DFT results

hybrid DFT (HSE06) gives SrMgGe3 [Cmcm] (remark: doubtful: it includes the strain energy of another functional's geometry) a heat of formation of -0.29 eV atom⁻¹.

PET-OMat-S+D3(BJ) (machine-learned potential) predicts that InGa2AlAs4 [I-4] has a heat of formation of -0.28 eV atom⁻¹.

mBEEF predicts that Y2CuGa [P4/mmm] (remark: doubtful: it includes the strain energy of another functional's geometry) has a heat of formation of -0.48 eV atom⁻¹.

DFT (PBEsol) gives Cd3HgZn2Te6 [P3m1] a heat of formation of -0.33 eV atom⁻¹.

DFT (PBEsol) gives TaV5Ni2 [P-4m2] a heat of formation of -0.13 eV atom⁻¹.

r2SCAN+SOC gives RuRh2Pd [P4/mmm] a heat of formation of 0.03 eV atom⁻¹.

BEEF-vdW predicts that WMo3ReS10 [Cm] (remark: doubtful: it includes the strain energy of another functional's geometry) has a heat of formation of -0.75 eV atom⁻¹.

DFT (r2SCAN) predicts that Rb2CdZn2O4 [C2/m] has a heat of formation of -1.44 eV atom⁻¹.

SCAN predicts that Ba4SbTe2Br [I4/mmm] (remark: doubtful: it includes the strain energy of another functional's geometry) has a heat of formation of -1.92 eV atom⁻¹.

BEEF-vdW gives ordered HfAl2.5Ga0.5 [C222] a heat of formation of -0.38 eV atom⁻¹.

hybrid DFT (HSE06) gives K2AgAuS2 [C2/m] a heat of formation of -0.80 eV atom⁻¹.

SOGGA predicts that La6BiSe5 [C2/m] (remark: doubtful: it includes the strain energy of another functional's geometry) has a heat of formation of -1.80 eV atom⁻¹.

LAK predicts that gallium orthoniobate [Pnc2] (remark: doubtful: it includes the strain energy of another functional's geometry) has a heat of formation of -2.67 eV atom⁻¹.

DFT-LDA gives YSc5S6 [C2/m] (remark: doubtful: it includes the strain energy of another functional's geometry) a heat of formation of -2.15 eV atom⁻¹.

SCAN predicts that HfMoN2 [P-6m2] (remark: doubtful: it includes the strain energy of another functional's geometry) has a heat of formation of -1.06 eV atom⁻¹.

hybrid DFT (HSE06) predicts that Sr2Pt4Zn3Al [P-4m2] has a heat of formation of -0.83 eV atom⁻¹.

PET-MAD-S 1.6 (machine-learned potential) predicts that Be3Zn3Si5GeAs12 [P1] has a heat of formation of -0.27 eV atom⁻¹.

GAM gives Mg2Cd3Hg3Se2Te6 [P1] (remark: doubtful: it includes the strain energy of another functional's geometry) a heat of formation of -0.26 eV atom⁻¹.

hybrid DFT (HSE06) gives Ru4NiAl4Ge [Cm] a heat of formation of -0.84 eV atom⁻¹.

TM predicts that La2BiSbO8 [C2] (remark: doubtful: it includes the strain energy of another functional's geometry) has a heat of formation of -2.30 eV atom⁻¹.

DFT (PBEsol) predicts that MoW3Cr2Pd2N2 [Fmmm] has a heat of formation of -0.17 eV atom⁻¹.

rev-vdW-DF2 predicts that ScBiSb2S6 [Cm] has a heat of formation of -0.73 eV atom⁻¹.

optPBE-vdW predicts that Co2CrS4 [P-42m] has a heat of formation of -0.59 eV atom⁻¹.

vdW-DF2 predicts that a sheet of Hf2ZrTaSe8 [Pm] (1 layer) (remark: doubtful: it includes the strain energy of another functional's geometry) has a heat of formation of -1.06 eV atom⁻¹.